Simulation summary

Within DFT-r2SCAN, Sr2GeO4 [I4/mmm] (+2% biaxial strain parallel to (001)) is found to have a lattice constant a of 3.912 Å, a lattice constant c of 12.19 Å, a density of 5.554 g/cm³, a mean distance to the nearest neighbour of 2.069 Å, a shortest distance from Ge to its first shell of neighbours of 1.874 Å and a longest distance from Ge to its first shell of neighbours of 1.956 Å. Al2Ga2B3P7 [Imm2] was studied in DFT-PBEsol, where its density equals 3.252 g/cm³, its mean distance to the nearest neighbour equals 2.099 Å, its lattice constant a equals 3.522 Å, its lattice constant b equals 24.68 Å, its lattice constant c equals 5.199 Å and its mean distance from the B site to its 4 nearest neighbours equals 2.031 Å. WRu2Pd [P4/mmm] was studied in DFT-r2SCAN, where its phonon-limited resistivity at 300 K equals 11.6 μΩ cm. Within SCAN+rVV10, VRu2Zn [P4/mmm] is found to have an energy of formation of -0.33 eV/atom. Experimentally, unstrained NbN (fcc, Fm-3m) has a resistivity of 78 μΩ cm. Within DFT-PBEsol, WC-type NbN [P-6m2] (-2% biaxial strain parallel to (10-10)) (remark: doubtful) is found to have a phonon-limited resistivity at 300 K of 22.1 μΩ cm. Within PET-MAD-S 1.6 (machine-learned potential), AlIn2P2As [P3m1] is found to have a bulk modulus of 66 GPa. NiRh2ZnC [P4/mmm] was studied in DFT-r2SCAN, where its volume equals 12.0 Å³/atom. Within BLYP, In2Ni2Sr [I4/mmm] is found to have a computed band gap of 0.00 eV. Al2InSc2N5 [R-3m] was studied in DFT-PBEsol, where its long-wavelength refractive index (mean over directions) equals 2.931. CuGe2As3 [Imm2] was studied in DFT-HSE06, where its computed band gap equals 0.00 eV. Si2MoWO10 [P-1] was studied in DFT-r2SCAN (remark: doubtful), where its mean electron mass equals 1.14 m_e. MgCaRb2As2 [P-4m2] (in the K2CaMgAs2 lattice) was studied in LAK, where its computed band gap equals 1.98 eV. Within DFT (LDA), Pd2Ag2Zn [I4/mmm] is found to have a computed band gap of 0.00 eV. Within DFT-PBEsol, AlIn4AuTe8 [P-42m] is found to have a shear modulus (Hill average) of 14.32 GPa, a Young's modulus (Hill average) of 36.69 GPa, an elastic constant C11 of 40.09 GPa, an elastic constant C12 of 21.37 GPa and an elastic constant C13 of 21.99 GPa. Within DFT-PBEsol, ZnPt3VNb [I4/mmm] is found to have an energy of formation of -0.62 eV/atom. Within DFT-r2SCAN, VLi2NaS2Se2 [Cmm2] is found to have an energy of formation of -1.18 eV/atom. Within DFT-PBEsol, LaNaSSe [R3m] is found to have an energy of formation of -1.79 eV/atom. PbZnAg2Te4 [I-4] was studied in DFT-PBEsol, where its elastic constant C33 equals 55.02 GPa, its elastic constant C44 equals 18.10 GPa, its Poisson's ratio (Hill average) equals 0.368, its longitudinal speed of sound in a polycrystal equals 3.094 km/s, its transverse speed of sound in a polycrystal equals 1.415 km/s and its elastic Debye temperature equals 149.7 K. Within PET-OMat-S (machine-learned potential), Mg6SeTe5 [R3] is found to have a lowest optical phonon at the zone centre (negative if imaginary) of 41.37 cm⁻¹. Within MACE-MPA-0 (machine-learned potential), Ti3Ta5C4 [Cm] (remark: doubtful: the cell is unstable against strain in DFT) is found to have a bulk modulus of 220 GPa. Cd3MgS4 [P3m1] was studied in DFT-PBEsol, where its lowest optical phonon at the zone centre (negative if imaginary) equals 34.87 cm⁻¹, its mean electronic relative permittivity equals 5.612 and its long-wavelength refractive index (mean over directions) equals 2.369. Within DFT-r2SCAN, Sc6AlN7 [Immm] (+1.6% biaxial strain in the (001) plane, other dimensions held) is found to have a lowest optical phonon at the zone centre (negative if imaginary) of -170.3 cm⁻¹. Within DFT-HSE06, Mg3Se2Te [Imm2] is found to have a volume of 28.5 Å³/atom. Within optPBE-vdW, BaZn2GeSn [I4mm] is found to have an energy of formation of -0.41 eV/atom. Cu5In [C2/m] (+3% biaxial strain in the (001) plane) was studied in DFT-PBEsol, where its volume equals 13.3 Å³/atom. Within DFT-PBEsol, CdTlAsSe [R3m] (remark: without LO-TO splitting) is found to have a top optical phonon of 191 cm-1. K5H3F2 [C2/m] was studied in DFT-r2SCAN, where its lattice constant a equals 12.87 Å, its lattice constant b equals 3.885 Å, its lattice constant c equals 9.519 Å, its density equals 1.895 g/cm³, its mean distance to the nearest neighbour equals 2.709 Å and its β of the conventional cell equals 119.4 °. Mg5ZnO6 [P-4m2] (at 3 GPa) was studied in DFT-r2SCAN, where its volume equals 14.0 Å³/atom. Within DFT-HSE06, AgSnSb [F-43m] (remark: without LO-TO splitting) is found to have a top optical phonon of 107 cm-1. AgZrHf2 [P4/mmm] (in the Hf2NbAg lattice) was studied in DFT-r2SCAN, where its computed band gap equals 0.00 eV. Zn4PdSr [F-43m] was studied in DFT-r2SCAN, where its energy of formation equals -0.29 eV/atom. Within DFT-PBEsol, wurtz-stannite CdAg2SiS4 is found to have a hole mass (harmonic mean over directions) of 0.847 m_e, a shear modulus (Hill average) of 17.98 GPa, a Young's modulus (Hill average) of 49.46 GPa, a Poisson's ratio (Hill average) of 0.375, a longitudinal speed of sound in a polycrystal of 4.386 km/s and a transverse speed of sound in a polycrystal of 1.961 km/s.